DFT results

At the harmonic transition-state theory on rev-vdW-DF2 level, the dissociation of adsorbed CH3CH2I into adsorbed C2H5 and I on the Ru(0001) surface precovered with 1.9 MeCp ligands per nm² (periodic surface cell of 1.59 square nanometres) (remark: this method missed its lab check on clean surfaces' barriers; any barrier to entering the layer is left out; further bonds break past the saddle) shows a log10(sr) at 300 °C, with sr the reactive sticking coefficient without blocking by the layer of 0.0.

At the transition-state theory on r2SCAN+rVV10 level, the reaction O-H* + SiHMe3 → O-SiMe3* + H2 (first ligand exchange) on α-cristobalite SiO2(101) with a single-silanol density of 4.9 nm⁻² (computational cell spanning 1.63 nm^2) (remark: this method missed its lab check on barriers) shows a log10 of the first-order rate constant in s⁻¹ for barrier crossing from the adsorbed state at 300 °C of -1.6 and a log10 of the first-order rate constant in s⁻¹ for barrier crossing from the adsorbed state at 400 °C of 0.4.

At the r2SCAN+rVV10 level, an F atom (bonded to Pt of the surface) of the adsorbed product of the step WF6 → WF5* + F* on clean Pt(111) surface (θ = 0.94 nm⁻²) (remark: the program warned about the relaxation's electronic state; the product may have lower forms) shows a F(adsorbate)-Pt(surface) bond distance of 1.94 Å and a vertical distance above the highest heavy atom of the adsorbate-free surface of 2.0 Å.

At the PBE0-D3(BJ) on r2SCAN+rVV10 geometries level, the reaction Ti-O + HCl → Ti-Cl + H-O of one molecule with one Ti-O bond in amorphous SrTiO3 (at one 1.79 Å bond picked for a low transition state, with the attacked Ti bonded to 5 O, and the leaving O to 2 Ti and 1 Sr at angles of 106° and 157° to the bond) (remark: a learned potential made the glass; the molecule falls apart with no barrier; the attacked bond doesn't fully break) shows a theoretical zone-centre energy gap of the cell at the product geometry of 5.51 eV.